Simulation summary

At the r2SCAN+rVV10 with HSE06 band edges level, cubic Lu$_2$O$_3$(100) with a monoclinic BiVO$_4$(010) overlayer shows a valence offset (film less substrate) of -0.141 eV and a conduction offset (film less substrate) of -2.72 eV.
At the r2SCAN+rVV10 level, P-62m Pt2Ge(10-10) on Im-3m Fe(110) shows a work of separation of 4.11 J/m², a shortest distance across of 2.47 Å and a contact potential of 0.00162 eV.
According to r2SCAN+rVV10 with HSE06 band edges, cubic Ca(111) on top of orthorhombic Sr$_2$PdO$_3$(001) (remark: this method failed a lab check: a barrier's change between two metals on one substrate) has an electron barrier of 0.341 eV and a hole barrier of 1.69 eV.
According to r2SCAN+rVV10, cubic Lu$_2$O$_3$(100) covered by tetragonal Sr$_4$P$_2$O(001) has a work of separation of 1.72 J/m², a shortest distance across of 2.36 Å and an interface dipole of 1.34 eV.
According to r2SCAN+rVV10, zircon-type CaCrO$_4$(101) covered by CsCl-type SmRh(110) has a shortest distance across of 2.10 Å and an interface dipole of -3.09 eV.
At the r2SCAN+rVV10 level, cubic Rb$_2$Te(111) covered by hexagonal Zn(0001) shows a shortest distance across of 3.01 Å and an interface dipole of 2.48 eV.
According to r2SCAN+rVV10, trigonal Te(10-10) covered by α-CdP$_2$(100) has a work of separation of 0.427 J/m², a shortest distance across of 2.99 Å and an interface dipole of 0.0242 eV.
At the r2SCAN+rVV10 level, a Pd(111)/Mg-ended KMgF$_3$(001) stack (remark: this method failed a lab check: a work of adhesion's change between two substrates) shows a work of separation of 0.620 J/m², a work of adhesion (at most twice the metal's surface energy) of 0.620 J/m² and a contact angle of 132 degrees.